DFT results

Crystal & Symmetry & experimental value & Method & Remark & Enthalpy of formation [eV per atom] \\
\hline
ordered Ba$_{0.5}$Ca$_{0.5}$IrN & P-4m2 & - & r²SCAN & - & -0.7 \\
TiNbCuAl5 & P4/mmm & - & PET-OMat-S (machine-learned potential) & - & -0.3 \\
zirconium aluminum gallium nitride Zr$_6$Al$_2$GaN$_3$ & C2/m & - & HSE06 & - & -1.2 \\
InAlBAs3 & Pmn21, no. 31 & - & SCAN & doubtful: it includes the strain energy of another functional's geometry & -0.2 \\
rubidium aluminum oxide RbAlO$_2$ & I-42d & - & r²SCAN & - & -2.8 \\
WGeSi & C2/c & - & mBEEF & doubtful: it includes the strain energy of another functional's geometry & 0.1 \\
scandium aluminum fluoride ScAl$_2$F$_9$ & P-3m1 & - & PBEsol & - & -3.7 \\
SrSb$_2$SnO$_6$ & R3 & - & MACE-MPA-0 (machine-learned potential) & - & -1.8 \\
intermetallic TaRu$_2$ & P-6m2 & - & r²SCAN & - & 0.1 \\
intermetallic Cu$_6$InSn & P-6m2 & - & HSE06 & - & -0.1 \\
Hf$_2$Ta$_2$CN$_3$ & Pmmm & - & r²SCAN & - & -1.4 \\
wurtzite GaP & P6$_3$mc & GaP (cubic, F-43m): formation enthalpy = -102 kJ/mol & r²SCAN & - & -0.5 \\